DFT results

crystal  space group  case  method  remark  result
CrWN2  Cm  In_Cr defect, 1/8 substitution  r2SCAN meta-GGA  -  density of states within about 0.4 eV of the Fermi energy 0.326 states/eV per atom; near-EF spin polarization 2.65 %; cell spin magnetic moment 3.541 Bohr magnetons; highest spin magnetic moment among all atomic sites 3.127 Bohr magnetons
VCo9Al2  P4/mmm  -  r2SCAN meta-GGA  doubtful  density of states within about 0.4 eV of the Fermi energy 0.753 states/eV per atom; near-EF spin polarization -52.41 %; highest spin magnetic moment among all atomic sites 1.572 Bohr magnetons
SnZrO3  P4mm  -  DFT (PBEsol)  -  harmonic mean of the directional hole effective masses 0.502 m_0; highest zone-center phonon frequency of the computed cell 800.9 cm-1
Cd5ZnSe3Te3  P3m1  neutral V_Se defect (site 2 of 3), 36 atoms per supercell, pure elements as reference  r2SCAN meta-GGA  -  formation enthalpy 3.53 eV
Hf2ZrCo2Si3  Cmcm  neutral V_Si defect (next to 3 Co, 4 Hf, 1 Si and 1 Zr), supercell of 48 atoms  HSE06 hybrid DFT  -  density of states within about 0.4 eV of the Fermi energy 0.508 states/eV per atom
Sr2MgCu3As4  P-4m2  neutral V_As defect (site 1 of 3), 40 atoms per supercell, pure elements as reference  r2SCAN meta-GGA  -  formation enthalpy 0.69 eV
Ti4Rh3Co  P4/mmm  -  r2SCAN meta-GGA  -  lattice constant a 2.971 Å; cell parameter along the c axis 13.04 Å
AcZnAsO (100)  P4/nmm  6.2 Å thick layer  mTASK  -  electron affinity 1.63 eV
YRh2B2C (100)  I4/mmm  3.7 Å thick layer  r²SCAN+SOC  -  work function φ 4.13 eV
Mo3VS4Se4  Imm2  -  SG4  -  density of states within about 0.4 eV of the Fermi energy 0.317 states/eV per atom
Rh6Al2B (111)  Fm-3m  4.5 Å thick layer  optB88-vdW  doubtful: it includes the strain energy of another functional's geometry  surface energy γ 2.15 J/m^2
PtInF6  C2/m  -  rVV10  -  lattice constant a 5.413 Å; unit-cell parameter b 8.257 Å; cell parameter along the c axis 5.361 Å
Ti3ZnN  P63/mmc  (10-10) surface, 19.6 Å film  r2SCAN meta-GGA  -  work function φ 4.36 eV
CaLa4Zn5 (110)  P4/mmm  7.8 Å thick layer  r2SCAN meta-GGA  -  work function φ 3.13 eV
Na2ZnPH (100)  P21/m  6.0 Å thick layer  HISS  -  electron affinity 1.02 eV
ScAgSn (11-20)  P-6m2  4.7 Å thick layer  DFT (PBEsol)  -  optical absorption of the free-standing film at λ = 589 nm 11.96 %; optical absorption of the free-standing film at λ = 193 nm 4.316 %
RbNaMg2P2  P4mm  neutral Na vacancy, 24-atom cell, from the pure elements  r²SCAN+D3(BJ)-ATM  -  formation enthalpy 1.88 eV
Fe5Co4  I4/mmm  -  r2SCAN meta-GGA  -  elastic stiffness coefficient c13 146.5 GPa; elastic stiffness coefficient c33 288.5 GPa; elastic stiffness coefficient c44 143.1 GPa; highest spin magnetic moment among all atomic sites 3.019 Bohr magnetons; ν (Hill average) 0.266; polycrystalline longitudinal sound velocity 6.387 km/s
Y2Ag2Mg3  C2/m  -  SG4  -  density of states within about 0.4 eV of the Fermi energy 0.662 states/eV per atom
Y3LuCu4C4  I-42m  -  r²SCAN+SOC  -  V/N 15.5 Å³/atom
MnCoPt2Ni2  P2/m  -  HSE06 hybrid DFT  -  net magnetic moment μ 1.46 μ_B/atom
TaWCr2 (110)  Fm-3m  6.4 Å thick layer  r²SCAN+rVV10  -  work function φ 4.92 eV
SnSi6  C2/m  neutral V_Si defect (site 5 of 6), 42-atom supercell, Si-rich conditions  r²SCAN+SOC  doubtful: it includes the strain energy of another functional's geometry  formation enthalpy 3.65 eV
Hf2GeSb  P63/mmc  Ga_Ge defect, 1/8 substitution  DFT (PBEsol)  doubtful  ΔE_sub 0.93 eV